formula; system; theory; remark; result
reaction Ru(dmbd)(CO)* → Ru(dmbd)* + CO* on Ru(10-15); dmbd: 2,3-dimethylbutadiene; harmonic transition-state theory on r²SCAN+rVV10//rev-vdW-DF2; the same calculation in rev-vdW-DF2 missed its lab check on barriers; "base-10 logarithm of the forward reaction rate constant in s⁻¹ at 200 °C 10.4; base-10 logarithm of the forward reaction rate constant in s⁻¹ at 300 °C 11.0; base-10 logarithm of the forward reaction rate constant in s⁻¹ at 400 °C 11.4; base-10 logarithm of the per-site reverse rate constant in s⁻¹ at 300 °C and unit coverages 9.4"
SiClI2(ads) → SiClI(ads) + I(ads) on Si-terminated CoSi2(111); -; harmonic transition-state theory on RPBE//rev-vdW-DF2; -; "base-10 logarithm of the forward reaction rate constant in s⁻¹ at 200 °C 11.9; base-10 logarithm of the forward reaction rate constant in s⁻¹ at 300 °C 12.0; base-10 logarithm of the forward reaction rate constant in s⁻¹ at 400 °C 12.0; base-10 logarithm of the per-site reverse rate constant in s⁻¹ at 300 °C and unit coverages 8.0"
the reaction CHCHCHCHCHCHCCH* → CHCHCHCHCHCHCC* + H* on Cu(111); -; harmonic transition-state theory on rev-vdW-DF2; this method missed its lab check on barriers; "base-10 logarithm of the forward reaction rate constant in s⁻¹ at 200 °C 0.6; base-10 logarithm of the forward reaction rate constant in s⁻¹ at 300 °C 2.9; base-10 logarithm of the forward reaction rate constant in s⁻¹ at 400 °C 4.5; base-10 logarithm of the per-site reverse rate constant in s⁻¹ at 300 °C and unit coverages 4.6"
reaction MoO2(acac)2* → MoO(acac)2* + O* on Mo(110) precovered with 3.4 C2H5 per nm²; 1.75 nm² cell, acac: acetylacetonate; harmonic transition-state theory on r²SCAN+rVV10//rev-vdW-DF2; "the same calculation in rev-vdW-DF2 missed its lab check on clean surfaces' barriers; may be too fast, as any rise to the separated fragments isn't counted"; "base-10 logarithm of the forward reaction rate constant in s⁻¹ at 200 °C 4.9; base-10 logarithm of the forward reaction rate constant in s⁻¹ at 300 °C 6.3; base-10 logarithm of the forward reaction rate constant in s⁻¹ at 400 °C 7.3; base-10 logarithm of the reaction probability per incident gas molecule at 300 °C, if not blocked by the layer 0.0"
Cl loss from Si2Cl6* to give SiCl2SiCl3* and Cl* on the Si-terminated (112) facet of tetragonal-phase MoSi2 already carrying 9.7 O adatoms per nm²; slab cell with a surface area of 1.24 nm²; harmonic transition-state theory on r²SCAN+rVV10//rev-vdW-DF2; "the same calculation in rev-vdW-DF2 missed its lab check on clean surfaces' barriers; the surface itself rearranges; the layer rearranges into a lower form than its reference; the layer has a lower arrangement that the search missed; counts from the reactant's rearranged layer; the search may have missed a lower arrangement of the layer; may include a further rebuilding of the surface; the barrier may be too low, as DFT didn't follow the whole path"; "base-10 logarithm of the forward reaction rate constant in s⁻¹ at 200 °C 0.3; base-10 logarithm of the forward reaction rate constant in s⁻¹ at 300 °C 2.6; base-10 logarithm of the forward reaction rate constant in s⁻¹ at 400 °C 4.2; base-10 logarithm of the per-site reverse rate constant in s⁻¹ at 300 °C and unit coverages -7.8"
H–P bond cleavage in adsorbed PH, leaving H* and P*, on IrAl(110) with mixed Al/Ir termination; -; harmonic transition-state theory on r²SCAN+rVV10//rev-vdW-DF2; "the same calculation in rev-vdW-DF2 missed its lab check on barriers; the saddle is mainly another motion than the bond's breaking"; "base-10 logarithm of the forward reaction rate constant in s⁻¹ at 200 °C 7.7; base-10 logarithm of the forward reaction rate constant in s⁻¹ at 300 °C 8.7; base-10 logarithm of the forward reaction rate constant in s⁻¹ at 400 °C 9.4; base-10 logarithm of the per-site reverse rate constant in s⁻¹ at 300 °C and unit coverages 2.5"
reaction H2O* + O* → 2 OH* on Si-terminated IrSi(011) (axes b < a < c); -; harmonic transition-state theory on RPBE//rev-vdW-DF2; -; "log10 of the forward rate constant in site⁻¹ s⁻¹ at 200 °C and unit coverages 13.0; log10 of the forward rate constant in site⁻¹ s⁻¹ at 300 °C and unit coverages 13.1; log10 of the forward rate constant in site⁻¹ s⁻¹ at 400 °C and unit coverages 13.1; base-10 logarithm of the per-site reverse rate constant in s⁻¹ at 300 °C and unit coverages -5.4"
dissociation of adsorbed BCl2 into adsorbed BCl and Cl on Ir(111); -; harmonic transition-state theory on rev-vdW-DF2; this method missed its lab check on barriers; "base-10 logarithm of the forward reaction rate constant in s⁻¹ at 200 °C 11.9; base-10 logarithm of the forward reaction rate constant in s⁻¹ at 300 °C 12.1; base-10 logarithm of the forward reaction rate constant in s⁻¹ at 400 °C 12.2; base-10 logarithm of the per-site reverse rate constant in s⁻¹ at 300 °C and unit coverages 5.6"
reaction Al(N(CH3)2)3* + TiCpCl3* → Al(N(CH3)2)3Cl* + TiCpCl2* on Al-terminated γ-TiAl(110); -; harmonic transition-state theory on rev-vdW-DF2; "this method missed its lab check on barriers; close to its periodic image, so may depend on the cell's size"; "log10 of the forward rate constant in site⁻¹ s⁻¹ at 200 °C and unit coverages 4.9; log10 of the forward rate constant in site⁻¹ s⁻¹ at 300 °C and unit coverages 6.0; log10 of the forward rate constant in site⁻¹ s⁻¹ at 400 °C and unit coverages 6.8; base-10 logarithm of the per-site reverse rate constant in s⁻¹ at 300 °C and unit coverages 0.1"
reaction Rh(acac)(CO)2* → Rh(CO)2* + acac* on Al/Rh-terminated RhAl(110); acac: acetylacetonate; harmonic transition-state theory on optB88-vdW//rev-vdW-DF2; "the same calculation in rev-vdW-DF2 missed its lab check on barriers; the barrier may be too low, as DFT didn't follow the whole path"; "base-10 logarithm of the forward reaction rate constant in s⁻¹ at 200 °C 11.4; base-10 logarithm of the forward reaction rate constant in s⁻¹ at 300 °C 11.9; base-10 logarithm of the forward reaction rate constant in s⁻¹ at 400 °C 12.3; base-10 logarithm of the per-site reverse rate constant in s⁻¹ at 300 °C and unit coverages 4.8; log10 of the reactive sticking probability at 300 °C 0.0"
reaction Ta(N(CH3)2)5* → Ta(CH3NCH2)(N(CH3)2)4* + H* on Al-terminated Al3Ta(110); -; harmonic transition-state theory on optB88-vdW//rev-vdW-DF2; "the same calculation in rev-vdW-DF2 missed its lab check on barriers; the barrier may be too low, as DFT didn't follow the whole path"; "base-10 logarithm of the forward reaction rate constant in s⁻¹ at 200 °C 2.1; base-10 logarithm of the forward reaction rate constant in s⁻¹ at 300 °C 4.0; base-10 logarithm of the forward reaction rate constant in s⁻¹ at 400 °C 5.4; base-10 logarithm of the per-site reverse rate constant in s⁻¹ at 300 °C and unit coverages 4.9; log10 of the reactive sticking probability at 300 °C -5.5"
reaction MoI* + H* → Mo* + HI* on Mo/N-terminated β-Mo2N(001); -; harmonic transition-state theory on r²SCAN+rVV10//rev-vdW-DF2; "the same calculation in rev-vdW-DF2 missed its lab check on barriers; only an estimate, as no saddle converged"; "log10 of the forward rate constant in site⁻¹ s⁻¹ at 200 °C and unit coverages -13.0; log10 of the forward rate constant in site⁻¹ s⁻¹ at 300 °C and unit coverages -8.2; log10 of the forward rate constant in site⁻¹ s⁻¹ at 400 °C and unit coverages -4.8; base-10 logarithm of the per-site reverse rate constant in s⁻¹ at 300 °C and unit coverages 13.1"